First-principles data

Task: estimate the DFT-PBE result for substitutional Sb on the Pb site (SbPb) in La₅Pb₃ (P6₃/mcm) (site fraction 1/12).
Answer: near-Fermi-level density of states (DOS, window half-width ≈ 0.4 eV) 1.105 states/eV per atom

Task: estimate the DFT-PBEsol result for Si2CGe (P3m1).
Answer: near-Fermi-level density of states (DOS, window half-width ≈ 0.4 eV) 0.237 states/eV per atom

Q: What does DFT (LDA) give for neutral H at an interstitial site (Hᵢ) in TiNbAlC (P3̄m1) (32 atoms per supercell)?
A: The near-Fermi-level density of states (DOS, window half-width ≈ 0.4 eV) is 0.318 states/eV per atom.

Task: estimate the DFT-PBE result for Nb₃Al₈ (C2/m).
Answer: near-Fermi-level density of states (DOS, window half-width ≈ 0.4 eV) 0.424 states/eV per atom, Hill-averaged shear modulus GH 85.80 GPa and VRH Young's modulus 209.8 GPa

Q: What does DFT-PBE give for a neutral N vacancy (VN) (site 1 of 4) in TiMoN₂ (P3m1) (32 atoms per supercell)?
A: The near-Fermi-level density of states (DOS, window half-width ≈ 0.4 eV) is 0.491 states/eV per atom.

Task: estimate the DFT-PBEsol result for CuZn (P4/mmm).
Answer: near-Fermi-level density of states (DOS, window half-width ≈ 0.4 eV) 0.253 states/eV per atom

Task: estimate the r2SCAN+rVV10 result for MoTiSe₂Te₂ (P3m1).
Answer: near-Fermi-level density of states (DOS, window half-width ≈ 0.4 eV) 0.312 states/eV per atom

Task: estimate the DFT-PBE result for TaSi4C5 (Cm).
Answer: near-Fermi-level density of states (DOS, window half-width ≈ 0.4 eV) 0.249 states/eV per atom

Q: What does DFT-PBEsol give for a neutral Ti-on-Li antisite (TiLi) in spinel LiTi₂S₄ (28 atoms per supercell) (remark: doubtful)?
A: The near-Fermi-level density of states (DOS, window half-width ≈ 0.4 eV) is 0.694 states/eV per atom.

Task: estimate the revPBE result for substitutional Cl on the C site (ClC) (next to 3 Hf and 3 Zr) in Hf₂ZrC₃ (P3̄m1) (site fraction 1/12).
Answer: near-Fermi-level density of states (DOS, window half-width ≈ 0.4 eV) 0.186 states/eV per atom

Task: estimate the DFT (LDA) result for a neutral Al-on-Cu antisite (AlCu) in CoCuAl₂ (P4/mmm) (32 atoms per supercell).
Answer: near-Fermi-level density of states (DOS, window half-width ≈ 0.4 eV) 0.436 states/eV per atom

Task: estimate the DFT-PBEsol result for SrTa₃C₆ (R3m).
Answer: near-Fermi-level density of states (DOS, window half-width ≈ 0.4 eV) 0.348 states/eV per atom

Q: What does WC give for HfZrGe₂S₂ (P4mm)?
A: The near-Fermi-level density of states (DOS, window half-width ≈ 0.4 eV) is 0.193 states/eV per atom.

Q: What does r2SCAN+rVV10 give for Cu₂Ag₄GaSn (Amm2)?
A: The near-Fermi-level density of states (DOS, window half-width ≈ 0.4 eV) is 0.286 states/eV per atom.

Q: What does DFT-PBEsol give for substitutional Zn on the Al site (ZnAl) (10-fold site) in RuCuAl₄ (R3̄m) (with 25% zinc)?
A: The near-Fermi-level density of states (DOS, window half-width ≈ 0.4 eV) is 0.447 states/eV per atom.

Q: What does DFT-PBE give for Li₂CaAg₃ (P3̄m1)?
A: The near-Fermi-level density of states (DOS, window half-width ≈ 0.4 eV) is 0.378 states/eV per atom and the highest phonon frequency at q = 0 for the cell used in the calculation is 328.8 1/cm.

Task: estimate the r2SCAN+rVV10 result for substitutional Ni on the Co site (NiCo) (site 3 of 3) in FeCo₅ (P6̄m2) (with 20% nickel).
Answer: near-Fermi-level density of states (DOS, window half-width ≈ 0.4 eV) 0.705 states/eV per atom, spin polarisation in the vicinity of the Fermi level -63.64 %, cell spin magnetic moment 10.55 μB and largest local magnetic moment (spin contribution) 2.769 μB

Q: What does DFT (r2SCAN) give for K₂Pb₃P (R3̄m) (remark: doubtful)?
A: The near-Fermi-level density of states (DOS, window half-width ≈ 0.4 eV) is 0.395 states/eV per atom.

Task: estimate the DFT (r2SCAN) result for a neutral Pt vacancy (VPt) (5-fold site) in YPt₂Si₂ (P4/nmm) (30 atoms per supercell) (remark: doubtful: the average over energy may be far from the value at the Fermi level itself, and can even change the other way).
Answer: near-Fermi-level density of states (DOS, window half-width ≈ 0.4 eV) 0.445 states/eV per atom

Task: estimate the DFT-PBEsol result for substitutional Cu on the Ni site (CuNi) (next to 3 Si) in Ni₇Si₄ (P6̄m2) (site fraction 1/21).
Answer: near-Fermi-level density of states (DOS, window half-width ≈ 0.4 eV) 0.479 states/eV per atom

Q: What does DFT-PBEsol give for Zr₃TaC₄ (R3̄m)?
A: The near-Fermi-level density of states (DOS, window half-width ≈ 0.4 eV) is 0.235 states/eV per atom.

Q: What does AM05 give for a neutral N vacancy (VN) in Ba₃N (P3̄1m) (24 atoms per supercell)?
A: The near-Fermi-level density of states (DOS, window half-width ≈ 0.4 eV) is 0.795 states/eV per atom.

Q: What does revPBE give for a neutral native Te interstitial (Teᵢ) in TaWSe₂Te₂ (P3m1) (24 atoms per supercell) (remark: doubtful: the cells may differ in a second way, such as a distortion that only some of them made, so their differences needn't come from the stated change)?
A: The near-Fermi-level density of states (DOS, window half-width ≈ 0.4 eV) is 0.194 states/eV per atom.

Q: What does DFT (LDA) give for AgAu₁₁In₂Sn₂ (I4/mmm) (remark: doubtful)?
A: The near-Fermi-level density of states (DOS, window half-width ≈ 0.4 eV) is 0.321 states/eV per atom.